First-principles data

Task: estimate the binary-encounter-Bethe (BEB) theory on G0W0 levels//ωB97X-D3(BJ) result for gaseous OCH2CF3 (name: 2,2,2-trifluoroethoxyl radical) (remark: not checked against measurements).
Answer: total EI cross section (100 eV) 8.72 Å², total EI cross section (200 eV) 7.90 Å², total EI cross section (500 eV) 5.16 Å² and total EI cross section (1000 eV) 3.27 Å²

Q: What does binary-encounter-Bethe (BEB) theory on G0W0 levels//ωB97X-D3(BJ) give for gaseous POF2 (name: difluorooxophosphorus) (remark: not checked against measurements)?
A: The total EI cross section (100 eV) is 6.25 Å², the total EI cross section (200 eV) is 5.58 Å², the total EI cross section (500 eV) is 3.61 Å² and the total EI cross section (1000 eV) is 2.28 Å².

Q: What does binary-encounter-Bethe (BEB) theory on G0W0 levels//ωB97X-D3(BJ) give for gaseous B(CH2tBu)Cl2 (name: dichloro(neopentyl)borane) (remark: not checked against measurements)?
A: The total EI cross section (100 eV) is 22.1 Å², the total EI cross section (200 eV) is 17.2 Å², the total EI cross section (500 eV) is 9.94 Å² and the total EI cross section (1000 eV) is 5.98 Å².

Task: estimate the binary-encounter-Bethe (BEB) theory on G0W0 levels//ωB97X-D3(BJ) result for gaseous TiH2Cl2 (name: dichlorodihydridotitanium) (remark: not checked against measurements).
Answer: total EI cross section (100 eV) 10.7 Å², total EI cross section (200 eV) 8.37 Å², total EI cross section (500 eV) 4.87 Å² and total EI cross section (1000 eV) 2.94 Å²

Q: What does binary-encounter-Bethe (BEB) theory on G0W0 levels//ωB97X-D3(BJ) give for gaseous C2H3Cl (name: chloroethylene) (remark: not checked against measurements)?
A: The total EI cross section (100 eV) is 8.17 Å², the total EI cross section (200 eV) is 6.37 Å², the total EI cross section (500 eV) is 3.68 Å² and the total EI cross section (1000 eV) is 2.21 Å².

Task: estimate the binary-encounter-Bethe (BEB) theory on G0W0 levels//ωB97X-D3(BJ) result for gaseous InCl3(CO) (name: carbonyltrichloroindium) (remark: not checked against measurements).
Answer: total EI cross section (100 eV) 16.1 Å², total EI cross section (200 eV) 13.0 Å², total EI cross section (500 eV) 7.79 Å² and total EI cross section (1000 eV) 4.78 Å²

Task: estimate the binary-encounter-Bethe (BEB) theory on G0W0 levels//ωB97X-D3(BJ) result for gaseous TiCl4(CO) (name: carbonyltetrachlorotitanium) (remark: not checked against measurements).
Answer: total EI cross section (100 eV) 19.0 Å², total EI cross section (200 eV) 15.0 Å², total EI cross section (500 eV) 8.79 Å² and total EI cross section (1000 eV) 5.33 Å²

Q: What does binary-encounter-Bethe (BEB) theory on G0W0 levels//ωB97X-D3(BJ) give for gaseous GeH2(OH)2 (name: dihydroxygermane) (remark: not checked against measurements)?
A: The total EI cross section (100 eV) is 7.75 Å², the total EI cross section (200 eV) is 6.36 Å², the total EI cross section (500 eV) is 3.83 Å² and the total EI cross section (1000 eV) is 2.35 Å².

Task: estimate the binary-encounter-Bethe (BEB) theory on G0W0 levels//ωB97X-D3(BJ) result for gaseous SiBr3I (name: tribromoiodosilane) (remark: not checked against measurements).
Answer: total EI cross section (100 eV) 19.0 Å², total EI cross section (200 eV) 14.0 Å², total EI cross section (500 eV) 7.71 Å² and total EI cross section (1000 eV) 4.55 Å²